formula & symmetry & case & functional & remark & magnetic moment [μB/atom] \\
\hline
Au$_8$V(110) surface & I4/mmm & 12.3 Å film & PBEsol & not the ground state & 0.3 \\
AgGd$_2$Zn(110) surface & P4/mmm & 5.1 Å film & HSE06 & - & 4.1 \\
Al$_5$Co$_4$Pd(101) surface & P4/mmm & 5.5 Å film & PBEsol & - & 0.3 \\
MnPt$_6$Zn$_5$(010) surface & Cmmm & 18.1 Å film & HSE06 & not the ground state & 0.4 \\